DFT results

At the r2SCAN+U level, VRb3F6 (R-3m) (remark: the magnetic order is undecided) shows a magnetic moment of 0.20 Bohr magnetons per atom.

At the r2SCAN+rVV10 level, Na3GdCl6 (P21/c) (remark: the magnetic order is undecided) shows a magnetic moment of 0.70 Bohr magnetons per atom.

At the DFT-r2SCAN level, NiCu2O4 (Imma) shows a magnetic moment of 0.29 Bohr magnetons per atom.

At the r2SCAN+D4 level, SiH2Se (P2_1/c) shows a magnetic moment of 0.00 Bohr magnetons per atom.

According to DFT-PBE, MoFe4Si3 (Im-3m) has a magnetic moment of 0.00 Bohr magnetons per atom.

At the DFT-r2SCAN level, MgMn2Ni4Al (P4/mmm) shows a magnetic moment of 1.25 Bohr magnetons per atom.

At the DFT-r2SCAN level, Ga4IrCoSc (P4/mmm) shows a magnetic moment of 0.00 Bohr magnetons per atom.

According to DFT-r2SCAN, CdLuRbF6 (P-3) has a magnetic moment of 0.00 Bohr magnetons per atom.

At the DFT-r2SCAN level, KSb5O12 (R3m) shows a magnetic moment of 0.00 Bohr magnetons per atom.

At the DFT-PBE level, SrRu3Rh3As4 (P-6m2) shows a magnetic moment of 0.00 Bohr magnetons per atom.

According to r2SCAN+rVV10, BiBaF6 (C2) has a magnetic moment of 0.00 Bohr magnetons per atom.

At the r2SCAN+rVV10 level, Eu2Sr2P2O (I4/mmm) (remark: the magnetic order is undecided) shows a magnetic moment of 2.00 Bohr magnetons per atom.